Simulation summary

Task: estimate the r2SCAN+D4 result for AgCuSb2Se4 (#11).
Answer: ΔEf -0.2 eV/atom

Task: estimate the r2SCAN, against HSE06's band edges result for an As atom occupying a Se lattice site in Zn2Al2Se5 (#4).
Answer: acceptor energy level EA measured from the top of the valence band 0.51 eV, depth of the defect's deepest level from the nearer band edge 0.51 eV, defect emission peak energy 2.01 eV and classical carrier capture barrier ΔEb 2.52 eV

Task: estimate the r2SCAN meta-GGA result for the (0001) face of Pd12Ag6Tl (#148).
Answer: E_vac − EF 4.9 eV

Task: estimate the HSEsol result for Hg2AlBr5 (#20).
Answer: magnetization M 0.0 μ_B/atom